Simulation summary

compound, symmetry, system, method, remark, result
lanthanum orthotantalate, "Pbca, No. 61", +2.4% biaxial (001) strain at constant perpendicular cell length, PBEsol, -, "hole mass (harmonic mean over directions) 1.012 m_e; energy relative to the unstrained cell 18.62 meV/atom; mean in-plane stress, positive in tension 8.283 GPa"
CsGeTaS5, P-1, -, PBEsol, -, hole mass (harmonic mean over directions) 0.808 m_e
C₁₀H₉BrN₂O, "P1̄, No. 2", -, MS-B86bl, -, hole mass (harmonic mean over directions) 4.964 m_e
Tl₂GaAl₂N₅, "I4̄m2, No. 119", -, mBJ, -, hole mass (harmonic mean over directions) 0.310 m_e
SbGaS3, R3m, -, r2SCAN+rVV10, -, hole mass (harmonic mean over directions) 0.667 m_e
AcLaTl₂Te₃Se, "C2/m, No. 12", -, r2SCAN, -, hole mass (harmonic mean over directions) 0.317 m_e
C₄H₁₄Br₂CoN₂O₆, "P2₁/c, No. 14", using the C₄H₁₄Cl₂CoN₂O₆ cell parameters, PBEsol, doubtful, hole mass (harmonic mean over directions) 5.749 m_e
C₁₆H₆F₄N₂O₂, "P2₁/c, No. 14", at a pressure of 6 GPa, r2SCAN+D3(BJ)-ATM, doubtful, hole mass (harmonic mean over directions) 2.520 m_e
6H-Ba₃SrTa₂O₉, -, +0.8% equibiaxial strain in (0001), PBEsol, doubtful, hole mass (harmonic mean over directions) 3.576 m_e
CdClI, "C2/m, No. 12", -, r2SCAN+rVV10, -, hole mass (harmonic mean over directions) 0.864 m_e
WMoS₃Se, -, "two-dimensional (2D) nanosheet, uniaxially strained in-plane by -2%, normal to a shortest lattice vector", GFN1-xTB (tight binding), -, "hole mass (harmonic mean over directions) 0.854 m_e; energy relative to the unstrained cell 3.719 meV/atom; uniaxial stress, positive in tension -1.993 N/m"
K₃LuH₂F₄, "C2/m, No. 12", -, vdW-DF-C09, -, hole mass (harmonic mean over directions) 1.681 m_e
Y₂ScAlN₄, "Cmmm, No. 65", -, LMBJ, -, hole mass (harmonic mean over directions) 0.426 m_e
Sr₂PbB₃P₃O₁₅, "C2, No. 5", "+3% strain along [100], no Poisson relaxation", PBEsol, doubtful, hole mass (harmonic mean over directions) 1.626 m_e
C₂₀H₁₀N₂, "P1̄, No. 2", at a pressure of 6 GPa, rVV10, doubtful: the cell isn't fully relaxed, hole mass (harmonic mean over directions) 2.264 m_e
Rb₃TaS₄, "I4̄3m, No. 217", using the Rb₃TaSe₄ cell parameters, optB86b-vdW, -, hole mass (harmonic mean over directions) 1.857 m_e